The [1$\bar{1}$2]-oriented step edge on the (110) face of Cu (Fm$\bar{3}$m, no. 225) (vicinal model: unreconstructed (13 11 $\bar{1}$), single-height steps, terrace width = 12.4 Å) was studied in PBEsol (remark: the same calculation in r2SCAN+rVV10 missed its lab check), where its formation energy per step-edge period equals 168 meV and its step line energy equals 38.4 meV/Å. interstitial O near the interface of amorphous SiO2 on amorphous InGaZnO4 (6.2 Å into the amorphous InGaZnO4 from interface 2, bonded to 1 In + 1 O + 1 Zn at charge +2, bonded to 2 Ga + 1 In + 1 Zn at charge -2) was studied in r²SCAN (remark: one site in one model; the glass itself may hold the carrier; the defect moves or rebonds away from this site; not converged with the cell's size; an unsure charge correction; the same calculation in HSE06 missed its lab check), where its thermodynamic charge-state transition energy (+2/0) measured from the valence band top of amorphous InGaZnO$_{4}$ equals 0.35 eV. The reaction N-H* + HfCp2Me2 → N-Hf(C5H5)2Me* + CH4 (HfCp2Me2 = bis(cyclopentadienyl)dimethylhafnium) on a-Si$_{3}$N$_{4}$ with an areal density of 4.3 per nm² for NH$_{2}$ and 4.3 per nm² for NH (slab cell with a surface area of 1.16 nm²) was studied in HSE06-D3(BJ)//r2SCAN+rVV10 (remark: not checked against measurements; its edge-sharing tetrahedra may be unusually reactive; one patch of a glass that a learned potential made; the slab has a lower form), where its ΔE$_{r}$ for forming the adsorbed products from the non-interacting reactants equals -2.18 eV, its reaction energy including product desorption, relative to the separated reactants equals -1.97 eV and its gaseous product desorption energy equals 0.21 eV. A P dopant on a Ti site in tetragonal BaTiO$_{3}$ (Δμ$_{i}$ = 0 for all elements, relative to the elemental phases) was studied in HSE06 (remark: the perfect host is probably unstable at 0 K; a hybrid suits this metal reservoir poorly; not checked against measurements), where its formation energy with the Fermi level at midgap equals 2.45 eV, its favored charge state for the Fermi level at the gap center equals 1 e and its defect formation energy ΔH$_{D}$,q (q = +1, E$_{F}$ = E$_{V}$) equals 0.76 eV. Within r2SCAN+rVV10, one In atom on a free-standing trigonal-prismatic (1H) WSe$_{2}$ monolayer missing one Se atom from its upper face (saddle-point geometry for through-sheet diffusion) is found to have a distortion energy of the sheet of 7.03 eV. the electron-induced breakup of a free C(OH) molecule into atomic carbon, the OH⁺ cation and 2 outgoing electrons was studied in r2SCAN-D4//ωB97X-D3(BJ) (remark: not checked against measurements), where its reaction threshold energy from thermochemistry at 0 K equals 18.55 eV. The reaction BuSH → SH* + C4H9* (BuSH = butanethiol) on Ta (110), bare (slab cell with a surface area of 1.23 nm²) was studied in r2SCAN+rVV10 (remark: not checked against measurements), where its energy change from isolated reactants to adsorbed products, surface annealed equals -4.33 eV. Within transition-state theory on rev-vdW-DF2//r2SCAN+rVV10, the reaction Zr(NMe2)4 → Zr(NMe2)3* + NMe2* (Zr(NMe2)4 = tetrakis(dimethylamido)zirconium) at a full inhibitor layer of (dimethylamino)trimethylsilane (bound by SiMe3(NMe2) + H* → SiC3H9* + C2H7N; 3.0 per nm²) on hydroxylated monoclinic ZrO2(-111), with 4.5 bridging OH per nm² (1.33 nm² cell, gas at 10 Pa) (remark: not checked against measurements; a higher saddle may lie on the way; from a constrained structure, not a true saddle; other bonds change too; with estimated vibrations) is found to have a log10 of the back-reaction rate constant in s⁻¹ at 250 °C of -3.9. Within HSE06-D3(BJ)//r2SCAN+rVV10, the reaction H2O(g) → OH* + H* (dissociative adsorption) at the two atoms of one dimer (bare Ge and bare Ge) on clean Si(001)-2×1 (2.36 nm² cell) (remark: r2SCAN+rVV10 missed its lab check on barriers) is found to have a TS energy vs. separated reactants of 0.34 eV and an activation energy of the reverse reaction of 1.50 eV. Within PBEsol ΔSCF on r2SCAN+rVV10 geometries, an O atom (bonded to 3 Al of the surface; one of 2 alike) of reacted O2 (split into 2 × O (on Al)) on bare Al(111) (coverage 0.91 per nm²) (remark: its lab check passed, but had no case like this; other products may be lower) is found to have a binding energy of the O 1s photoemission line (zero at the Fermi level, calibrated using one measured line) of 531.13 eV. The initial uptake of MoO2Cl2 after the inhibitor pyridine (100 Pa; a full layer wherever it stays) on clean Cu(111) surface versus an a-HfO$_{2}$ surface with 6.7 OH groups per nm² (P$_{prec}$ = 10 Pa) was studied in transition-state theory on optB88-vdW//r2SCAN+rVV10 (no better than guessing on published processes) (remark: r2SCAN+rVV10 missed its lab check on sticking probabilities; first steps on ideal surfaces, not a film's selectivity; one patch of a glass that a learned potential made; the limits are for a further step that takes 1 s or no time; this approach missed its lab check on selectivity), where its minimum log10 ratio of the uptake rate on Cu(111) to that on HfO$_{2}$ at 250 °C equals -5.7, its minimum log10 ratio of the uptake rate on Cu(111) to that on HfO$_{2}$ at 400 °C equals -8.2, its minimum log10 ratio of the uptake rate on Cu(111) to that on HfO$_{2}$ at 550 °C equals -9.6, its maximum log10 ratio of uptake rates, Cu(111) over HfO$_{2}$, at 250 °C (upper bound) equals 0.0, its maximum log10 ratio of uptake rates, Cu(111) over HfO$_{2}$, at 400 °C (upper bound) equals -0.1 and its maximum log10 ratio of uptake rates, Cu(111) over HfO$_{2}$, at 550 °C (upper bound) equals -0.3. Si(nPr)Cl3 adsorbed on Si(100)-(2×1), with one OH and one H on each dimer, and every OH on the same side of the row (coverage 0.85 per nm², intact) was studied in RPBE-D3//r2SCAN+rVV10 (remark: not checked against measurements), where its adsorbate binding energy E$_{b}$ (more negative = stronger binding) equals -0.49 eV. Within r²SCAN, a Zn atom (bonded to 4 O; 3.87 Å from the defect) at an O vacancy (charge +2; the missing O was bonded to 1 Ga and 3 Zn; nearest metals Zn at 2.0 Å, Zn at 2.5 Å, Zn at 2.7 Å, Ga at 2.8 Å and Ga at 3.1 Å) in amorphous In-Ga-Zn oxide (In:Ga:Zn = 1:3:6) (remark: not checked against measurements; a learned potential made the glass; includes a lasting rearrangement of the glass; without the cell's charged background, about 0.2 eV higher per unit of positive charge; with the core hole its sign may differ) is found to have a Zn 1s binding energy shift without final-state effects, relative to the Zn average in the defect-free film of -0.09 eV and a ΔE$_{B}$(Zn 1s, initial state) with respect to the same site in the defect-free cell of -0.08 eV. Within LAK on r2SCAN geometries, 4H-SiC:P (P63mc, [P] = 3.0×10²¹ cm⁻³, 6.25% of Si sites) (r2SCAN cell dimensions of the dopant-free crystal, periodic neutral dopants, k site 4-fold coordinated by C, local point group 3m, spin-orbit effects excluded) (remark: not checked against measurements; another form is close in energy, and other methods may prefer it) is found to have a host-core-aligned shift of the valence band maximum (VBM) with doping of -0.079 eV, a spectral weight retained by the valence band edge of 95 %, a P contribution to the valence band maximum of 1.0 %, a CBM shift upon doping, with host-core alignment of -0.169 eV, a CBM spectral weight of 99 % and a proportion of the CBM wavefunction residing on P of 9.6 %. Within HSE06, a Ga atom (bonded to 3 N at 1.87 to 1.88 Å; 2.4 Å from the defect's centre; 5.7 Å into the GaN from the interface at the Ga face (0001) of GaN) (the lower in binding energy of 2 such) at an N vacancy (charge +3; 5.9 Å into the GaN from the interface at the N face (000-1) of GaN) in a stack of SiO2 on the polar faces of GaN (remark: one small model of the interface) is found to have a ground-state IAO charge of Ga of 0.90 e. isolated Ta atom on substrate-free 1H-NbS$_{2}$ single layer with a through-thickness S divacancy, one S atom missing from each face at the same lateral site was studied in r2SCAN+rVV10 on rev-vdW-DF2 geometries (remark: not checked against measurements; noisy, as this method makes the sheet falsely magnetic), where its permeation barrier across the sheet, referenced to the lowest-energy site equals 1.83 eV. Within ωB97M-V//ωB97X-D3(BJ), the gas-phase dissociative ionization e⁻ + TeH(iPr) → TeH + iPr⁺ + 2 e⁻ (remark: not checked against measurements) is found to have a reaction threshold energy from thermochemistry at 0 K of 9.25 eV. OH_Se in free-standing monolayer 1T-ZrSe$_{2}$ was studied in HSE06 (remark: depends on the cell's size; a lower bound, as the guest's own compounds aren't counted; not checked against measurements), where its neutral formation energy, Zr-rich, with O from O$_{2}$ gas and H from H$_{2}$ gas equals -4.11 eV and its neutral formation energy, Se-rich, with O from O$_{2}$ gas and H from H$_{2}$ gas equals -1.75 eV. the homogeneous gas reaction in which Rh(CH$_{2}$CHCH$_{2}$)(CO)$_{2}$ oxidatively adds CH$_{3}$CH$_{2}$I to afford Rh(CH$_{2}$CHCH$_{2}$)(C$_{2}$H$_{5}$)I(CO)$_{2}$ was studied in ωB97X-D3(BJ), where its net charge on the Rh atom in reactant 1 by Hirshfeld partitioning equals 0.16 e, its length of the carbon–iodine bond that reacts in the second reactant equals 2.13 Å, its MBO(C–I) for the reacting bond in the second reactant equals 1.03 and its second reactant's Hirshfeld charge on the reaction-site carbon atom equals -0.08 e. Within ωB97M-V//ωB97X-D3(BJ), the gas-phase protolysis AlF3 + HI → AlF2I + HF (remark: this method missed its lab check on activation energies; the saddle lies below the separated products) is found to have a ΔH‡ (298 K, singlet path, vs. separated reactants) of -5.2 kJ/mol. the H-elimination step cyclo[CH$_{2}$CH$_{2}$CH$_{2}$CH$_{2}$CH$_{2}$CH$_{2}$CH$_{2}$CH]* → cyclo[CH$_{2}$CH$_{2}$CH$_{2}$CH$_{2}$CH$_{2}$CH$_{2}$CHCH]* + H* on an Ir(211) slab was studied in r2SCAN+rVV10//rev-vdW-DF2 (remark: not checked against measurements), where its reaction energy with each species adsorbed separately equals -0.97 eV. Vanadium (V, which isn't a vacancy) on Ti's site in rutile TiO2 (P42/mnm) was studied in HSE06, where its closest vanadium–oxygen distance, charge state -3 equals 1.99 Å and its vanadium displacement from the lattice site in the -3 charge state equals 0.00 Å. Within RPBE at r2SCAN's lattice, a C dopant on an Al site neighboring a H interstitial in α-Al$_{2}$O$_{3}$ (defect charge +2, C1 point symmetry) (remark: may depend on the cell's size and k-points) is found to have a length of the defect's H-O bond of 1.023 Å, a H···O distance from the defect H atom to the nearest acceptor it points toward of 1.586 Å and an interatomic distance d_C–O from the defect C, averaged over 3 adjacent O atoms of 1.296 Å. the Si-C bond-breaking step in wet etching of low-k SiCOH (modeled by the SiF$_{3}$-CH$_{3}$ cluster) by aqueous OH⁻ (1 further explicit water, etchant at 1 mol/L, associative path) was studied in ωB97M-V/SMD//B3LYP-D4 (remark: this method missed its lab check; with so few waters the separated reactants lie too high, so the etchant seems too reactive), where its G(reactant complex) − G(separated reactants) at 25 °C equals 28.9 kJ/mol, its ΔG at 25 °C from the separated reactants to the first transition state (Si–O bond formation with hydrogen transfer) equals 31.6 kJ/mol, its ΔG(INT) vs. separated reactants (adduct, 25 °C) equals -74.1 kJ/mol, its Gibbs energy of the second transition state relative to the separated reactants (Si-O forms, Si-C breaks and H transfer, 25 °C) equals 70.1 kJ/mol and its relative Gibbs energy of the post-reaction complex (25 °C, separated reactants as zero) equals -178.0 kJ/mol.